First-principles data

formula  symmetry  case  theory  result  measured
palladinite (PdO)  -  -  r2SCAN+rVV10  theoretical density 8.21 g/cc; formation energy ΔEcp relative to the most competing phases -124 meV/atom; cohesive energy 4.24 eV/atom; DOS(EF) 0.18 per eV per atom  density = 8.3 g/cm³, cohesive energy = 741 kJ/mol (heats of formation)
monoclinic Ge3 Se4  C2/m  -  r2SCAN+rVV10  theoretical density 5.60 g/cc; formation energy ΔEcp relative to the most competing phases 107 meV/atom; cohesive energy 3.45 eV/atom; DOS(EF) 0.32 per eV per atom  -
half-Heusler ScRhTe  -  -  r2SCAN+rVV10  theoretical density 7.47 g/cc; formation energy ΔEcp relative to the most competing phases -77 meV/atom; cohesive energy 5.35 eV/atom  -
trigonal In1 Si1 Te3  P-31m  -  r2SCAN+rVV10  theoretical density 5.58 g/cc; formation energy ΔEcp relative to the most competing phases -40 meV/atom; cohesive energy 3.29 eV/atom  -
Cu3(AsO4)2  P-1  -  r2SCAN+U  theoretical density 5.08 g/cc; formation energy ΔEcp relative to the most competing phases -18 meV/atom  Cu3(AsO4)2 (synthetic monoclinic P21/c): density = 5.032 g/cm³ (X-ray density from cell)
orthorhombic Rh2 Sn1  Pnma  -  r2SCAN  theoretical density 11.42 g/cc; formation energy ΔEcp relative to the most competing phases -12 meV/atom; cohesive energy 5.09 eV/atom; DOS(EF) 0.55 per eV per atom  -
Ti  P6/mmm  no spin  r2SCAN  theoretical density 4.67 g/cc; cohesive energy 4.68 eV/atom; DOS(EF) 0.736 per eV per atom  Ti (α (hcp), P63/mmc): cohesive energy = 4.85 eV per atom; Ti (α, P63/mmc): density = 4.506 g/cm³
orthorhombic Al2 H6 O7 Rb2  Aea2  -  r2SCAN  theoretical density 2.82 g/cc; formation energy ΔEcp relative to the most competing phases -10 meV/atom; cohesive energy 4.41 eV/atom  -
Sr3RhSn3  Imm2  -  r2SCAN  theoretical density 5.35 g/cc; formation energy ΔEcp relative to the most competing phases 73 meV/atom; cohesive energy 3.63 eV/atom; DOS(EF) 0.61 per eV per atom  -
tetragonal Fe3 Li1 Ni12  P4/mmm  -  r2SCAN  theoretical density 8.47 g/cc; formation energy ΔEcp relative to the most competing phases 12 meV/atom; cohesive energy 4.55 eV/atom; DOS(EF) 0.51 per eV per atom  -
triclinic Ag1 Co1 F6  P-1  -  r2SCAN+U  theoretical density 4.74 g/cc  -
rhombohedral Al1 P1 Si6  R3m  -  r2SCAN  theoretical density 2.30 g/cc; formation energy ΔEcp relative to the most competing phases 174 meV/atom; cohesive energy 4.39 eV/atom  -